Computed values

GGA-PBE gives the hcp technetium (10-10) surface [P6_3/mmc] (7.1 Å slab) (remark: doubtful: it includes the strain energy of another functional's geometry) a surface energy of 2.54 J/m2.
GGA-PBE gives the (10-10) surface of zirconium mononitride (ZrN) [P6_3/mmc] (11.1 Å slab) a surface energy of 1.53 J/m2.